Calculated properties

Within r2SCAN, a (001) slab of Ti₄CN (space group P2₁/c) is found to have a workfunction of 2.84 eV. chalcopyrite magnesium germanium arsenide was studied in ensemble Monte Carlo (on r2SCAN's valleys corrected by HSE06), where its electric field to reach 90% of the maximum electron drift velocity equals 5.3 kV/cm, its average energy per electron in an electric field of 100 kV/cm equals 0.371 eV and its average electron velocity over the first 50 nm at 100 kV/cm equals 1.33 10⁷ cm/s.